La3Al2I4 [P-3m1] by r2SCAN meta-GGA → magnetic moment 0.07 μB/atom
monoclinic RuAsSe [P2_1/c] by r2SCAN+rVV10 → volume 17.6 Å³/atom
NiGe [P6/mmm] by r2SCAN meta-GGA → bulk modulus 152 GPa
PdAu2Te6 [P-31m] by r2SCAN+rVV10 → formation energy -0.16 eV/atom
SiP2O7 [P63/m] by HSE06 hybrid DFT → formation energy -2.42 eV/atom
monoclinic scandium zirconium nitride ScZr3N3 [Cm], (001) face by DFT (PBEsol) → surface energy 2.20 J/m2
tetragonal intermetallic NiBe3 [I4/mmm] by DFT (PBEsol) → magnetic moment 0.00 μB/atom
tetragonal manganese iron cobalt germanide MnFeCoGe [P4_2/mmc] by revTPSS → volume 11.2 Å³/atom
monoclinic ordered Mg0.2Zn0.8O [P2_1] by r2SCAN, without spin-orbit coupling, over all directions → electron effective mass 0.26 m_e
monoclinic bismuth manganese titanium oxide Bi2MnTiO6 [Pm] by r2SCAN+U → magnetic moment 0.00 μB/atom
trigonal CaSiTeO6 [P312], wavelength: 193, thickness: 2000, diameter: 80, bias: 5, gap: HSE06, bands: semilocal by a photodiode's simulation (drift-diffusion, with HSE06's gap and AMSET on r2SCAN's bands) → photodiode bandwidth 4.21 GHz, quantum efficiency at 193 nm 100 %, bandwidth-efficiency product 4.21 GHz, saturation current density 320.6 A/cm²
tetragonal intermetallic PtCu4 [I4/m] by r2SCAN meta-GGA → volume 12.3 Å³/atom